DFT results

the reaction SiH2I2* → SiH2I* + I* on Si-terminated MnP-type RhSi(011) (axes b < a < c) precovered with 12.6 Si per nm², 1.58 nm² cell / rev-vdW-DF2 (remark: the search may have missed a lower arrangement of the layer) / I-Si bond length in the transition state (breaking bond): 2.63 angstrom / modulus of the imaginary harmonic frequency of the transition structure on a rigid slab: 83 cm^-1 / q_ads(TS), net Bader charge: -0.10 e / ZPE difference between transition state and initial state: -0.03 eV